{"compound": "ordered Hf₀.₅Zr₀.₅As₀.₅P₀.₅(112̄0) surface", "space_group": "P3̄m1, #164", "system": "9.2 Å thick film", "method": "PBEsol", "density of states within about 0.2 eV of the Fermi level [states/eV per atom]": 0.479}
{"compound": "La3RhAu", "space_group": "Cmcm", "method": "r²SCAN+SOC", "density of states within about 0.2 eV of the Fermi level [states/eV per atom]": 0.833}
{"compound": "NbVRu₂", "space_group": "P4/mmm, #123", "method": "HISS", "density of states within about 0.2 eV of the Fermi level [states/eV per atom]": 0.597, "mean Fermi velocity [10⁵ m/s]": 5.081}
{"compound": "La5NS4", "space_group": "I4/mmm", "system": "(100) surface, 8.1 Å film", "method": "r²SCAN+SOC", "remark": "doubtful", "density of states within about 0.2 eV of the Fermi level [states/eV per atom]": 0.478}